We ran HISS on the Sr6Sb3O2(1 0 1) surface in I4/mmm (4.9 Å thick film) and found that its D(E) averaged from about 0.2 eV below to about 0.2 eV above EF is 0.599 states/eV per atom.

We ran DFT (LDA) on CuGeSiP3 in Cm and found that its D(E) averaged from about 0.2 eV below to about 0.2 eV above EF is 0.081 states/eV per atom.

We ran DFT (LDA) on the Cu5Pd4(1 1 0) surface in I4/mmm (11.3 Å thick film) and found that its D(E) averaged from about 0.2 eV below to about 0.2 eV above EF is 0.644 states/eV per atom.

We ran DFT-PBEsol on Co2RhLa6 in P-31m and found that its D(E) averaged from about 0.2 eV below to about 0.2 eV above EF is 1.067 states/eV per atom, its polycrystalline shear modulus in the Voigt-Reuss-Hill approximation is 11.08 GPa, its isotropic Young's modulus in the Voigt–Reuss–Hill (VRH) scheme is 28.87 GPa, its c11 is 50.24 GPa, its c12 is 18.49 GPa and its c13 is 13.15 GPa.

We ran DFT (LDA) on the Sn2AuCo3(10-10) surface in P-3m1 (14.9 Å thick film) and found that its D(E) averaged from about 0.2 eV below to about 0.2 eV above EF is 1.136 states/eV per atom, its spin polarization P close to the Fermi level is -34.97 % and its maximum local spin moment is 1.387 μ_B.

When a (11-20) film of Sc2InS (about 9 Å thick (on the ordered crystal's own axes), with Te for the outermost S) is calculated with DFT-HSE06, the D(E) averaged from about 0.2 eV below to about 0.2 eV above EF is 0.515 states/eV per atom.

When InSnSb in P63mc is calculated with DFT-r2SCAN, the D(E) averaged from about 0.2 eV below to about 0.2 eV above EF is 0.381 states/eV per atom.

When the (010) surface of LaPdCuSn2 in P21/m (8.9 Å film) is calculated with DFT-HSE06, the D(E) averaged from about 0.2 eV below to about 0.2 eV above EF is 0.488 states/eV per atom.

When the GaCoRuTa(1 1 0) surface in F-43m (6.4 Å thick film) is calculated with HISS, the D(E) averaged from about 0.2 eV below to about 0.2 eV above EF is 0.201 states/eV per atom, the spin polarization P close to the Fermi level is 16.22 % and the maximum local spin moment is 1.687 μ_B.

We ran DFT-r2SCAN on a film with its surfaces parallel to the (100) planes of SnPd2Ti (approximately 8 Å in thickness, {110}-oriented with respect to the parent tetragonal axes) and found that its D(E) averaged from about 0.2 eV below to about 0.2 eV above EF is 0.989 states/eV per atom.

We ran DFT (LDA) on the (001) surface of MoAl2 in Cmcm (9.2 Å film) and found that its D(E) averaged from about 0.2 eV below to about 0.2 eV above EF is 0.701 states/eV per atom.

When the (010) surface of Nb2CoSi2 in C2/m (5.5 Å film) is calculated with HSE12s, the D(E) averaged from about 0.2 eV below to about 0.2 eV above EF is 0.557 states/eV per atom.